First-principles data

r2SCAN gives AlGaLa₂O₆ (#148) (remark: doubtful: the cell and its end members may not have kept one structure) a mixing enthalpy with respect to R3̄c LaAlO₃ and R3̄c LaGaO₃ of 3.526 meV/atom.